crystal, symmetry, system, theory, remark, result, measured
FeTe (iron telluride), #216, -, GGA-PBEsol, not the ground state, density of states within about 0.4 eV of the Fermi level 1.924 states/eV per atom; spin polarisation near the Fermi level -57.72 %; largest spin moment on one atom 2.268 μB; energy relative to the P63/mmc structure 448.9 meV/atom, "FeTe (P4/nmm): ordered moment = 2.3 μB (for Fe, approximate)"
Pt8Ge3Si5, #6, -, revTPSS, -, density of states within about 0.4 eV of the Fermi level 0.275 states/eV per atom, -
Ni7Pt2Fe2Mn, #47, keeping the MnFe2Co2Ni7 lattice, SCAN, -, density of states within about 0.4 eV of the Fermi level 0.534 states/eV per atom; spin polarisation near the Fermi level -33.87 %; largest spin moment on one atom 3.702 μB, -
Ni4CoSi10, #139, (001) plane strained biaxially by +2%, r²SCAN, -, "density of states within about 0.4 eV of the Fermi level 0.197 states/eV per atom; energy relative to the unstrained cell 6.498 meV/atom; mean in-plane stress, positive in tension 4.126 GPa", -